The (100) surface of Y3AsS2 (Immm) (5.9 Å film) was studied in mBEEF (remark: doubtful: it includes the strain energy of another functional's geometry), where its surface energy equals 1.12 J/m².

Within PBEsol+SOC, the Pt2Fe(001) surface (I4_1/amd) (5.7 Å thick) is found to have a surface energy of 2.61 J/m².

Within PBEsol, TiBaS4 (C2/c) is found to have an energy of formation of -1.36 eV per atom.

Within DD-r2SCANH, an In dopant on a Ge site in Ta2GeO6 (Cc) (1 out of 4) is found to have a calculated widest gap near the Fermi level of 2.142 eV, a calculated gap between filled and empty levels of 2.142 eV, a net spin moment of the cell of 1 μB and a largest spin moment on one atom of 0.236 μB.

Within LDA, the PtCaAs(11-20) surface (P-6m2) (10.5 Å thick) is found to have a work function of 4.29 eV.

Within r²SCAN, the Sn2In3RhSr3(10-10) surface (P-62m) (6.7 Å thick) is found to have a density of states within about 0.2 eV of the Fermi level of 1.090 states/eV per atom.

Within OFR2, Au2CuSnTe4 (I-42m) is found to have a density of states within about 0.4 eV of the Fermi level of 0.415 states/eV per atom.

Si substituting for Zn in Cu2ZnSnS4 (I-4) (1 in 4) was studied in HSE06, where its calculated gap between filled and empty levels equals 0.000 eV.

Within HSE06, Te substituting for As in In3AlAs4 (I-42m) (1 in 16) is found to have a substitution energy of 0.95 eV.

Within r2SCAN+D3(BJ), N substituting for S (site 2 of 2) in TaW3S2Se6 (P3m1) (1 in 6) is found to have a substitution energy of 1.91 eV.

Within PBEsol, Cu2Ni3Co (Pmn2_1) (remark: without LO-TO splitting) is found to have a top optical phonon of 299 cm⁻¹.

PdIr2Fe (R3m) was studied in r²SCAN, where its net moment equals 0.70 μB per atom.

the RhGe4(10-10) surface (P3_121) (14.3 Å thick) was studied in r²SCAN, where its surface energy equals 1.07 J/m².

A Co dopant on a Be site in zincblende BeS (F-43m) (1 out of 27) was studied in r²SCAN, where its lattice constant a equals 4.889 Å, its mean distance from the doped site to its 4 nearest neighbours equals 2.235 Å and its change in volume per atom equals 1.007 %.

the W4NbTa(11-20) surface (P-3m1) (4.5 Å thick) was studied in HSE06, where its calculated band gap equals 0.00 eV.

Within r²SCAN, the Lu2S2Te(010) surface (Immm) (10.4 Å thick) is found to have an ionization potential of 5.79 eV.

Within r²SCAN, a (010) slab of SnAg2Se3 (approximately 13 Å thick, {110} in cubic notation, with tellurium replacing the outermost selenium) is found to have a work function of 4.70 eV.

Within r2SCAN+D3(BJ)-ATM, Br substituting for O (3-fold site) in beta-B2O3 (Cmc21) (1 in 18) is found to have a net spin moment of the cell of 1 μB and a largest spin moment on one atom of 0.148 μB.

the Zn2Hg2S3Te(11-20) surface (P3m1) (6.1 Å thick) was studied in PBEsol, where its calculated band gap equals 1.42 eV.

the trigonal K2SiH6(11-20) surface (10.6 Å thick) was studied in HSE06, where its calculated band gap equals 2.42 eV.

the Zn2ZrMg(110) surface (Fm-3m) (6.9 Å thick) was studied in r2SCAN+D3(BJ), where its calculated band gap equals 0.00 eV.

Sn2ZnPdSr (P4/nmm) was studied in HSE06 (remark: doubtful: it includes the strain energy of another functional's geometry), where its energy of formation equals -0.63 eV per atom.

Within HISS, the Zn2SrCs2S4(110) surface (C2/m) (11.8 Å thick) is found to have an electron affinity of 1.99 eV.

Within LDA, the NaRb2As(10-10) surface (P6_3/mmc) (9.3 Å thick) is found to have a calculated band gap of 0.00 eV.

Al2GeS (I-42d) was studied in PET-OMat-S (machine-learned potential), where its volume equals 22.4 Å³ per atom.

Pb2AcNaSe2S2 (Imm2) was studied in HSE06, where its mean distance from Se to its 6 nearest neighbours equals 3.067 Å.

Within SG4, the (010) surface of Cs2AuCuSe2 (C2/m) (10.8 Å film) is found to have an electron affinity of 1.02 eV.

A Sb dopant on a Se site (next to 1 Mo and 2 Ti) in a sheet of MoZrTi2Se8 (1 out of 16) was studied in LDA (remark: doubtful: it includes the strain energy of another functional's geometry), where its substitution energy equals 1.54 eV.

Within MEAM (force field), the CuPt(001) surface (I4_1/amd) (15.2 Å thick) is found to have a surface energy of 2.01 J/m².

Within r2SCAN+rVV10, a neutral Pd vacancy (next to 4 Pd and 8 Zn) in TiPd3Zn2 (P4/mmm) (24-atom cell) is found to have a density of states within about 0.4 eV of the Fermi level of 0.450 states/eV per atom, a spin polarisation near the Fermi level of 17.74 %, a net spin moment of the cell of 3.014 μB and a largest spin moment on one atom of 0.661 μB.

Within HSE06, neutral O in an interstitial position in Zn2Cd2SeTe3 (Pm) (relative to the pure elements, supercell of 32 atoms) (remark: doubtful: it includes the strain energy of another functional's geometry) is found to have a defect formation energy of -0.09 eV.

Within HSE06, an O dopant on a N site in CsC2N2I3 (Pmmn) (1 out of 8) is found to have a calculated widest gap near the Fermi level of 1.989 eV, a calculated gap between filled and empty levels of 1.559 eV, a net spin moment of the cell of 1 μB and a largest spin moment on one atom of 0.399 μB.